{"formula": "tetragonal ZnGa2GeN4", "sg": "I-42m", "case": "temperature: 600, bands: hse06, doping: 19", "xc": "Boltzmann transport at a constant relaxation time (r²SCAN's bands fitted to HSE06's, with spin-orbit coupling)", "Seebeck coefficient at 600 K and an electron concentration of 10¹⁹ cm⁻³ in the constant relaxation time approximation [uV/K]": -193, "electron inertial (conductivity) effective mass at 600 K for n = 10¹⁹ cm⁻³ [m_0]": 0.23, "electron Fermi-surface complexity factor (carrier density 10¹⁹ cm⁻³, T = 600 K)": 0.9, "peak thermoelectric power factor (PF) for electrons at 600 K with a constant relaxation time of 10 fs [μW/(cm K²)]": 5.1, "n-type PF_max (best axis, 600 K, τ = 10 fs) [μW/(cm K²)]": 5.2, "n-type power factor anisotropy at 600 K (best-axis peak over worst-axis value at the same doping)": 1.0}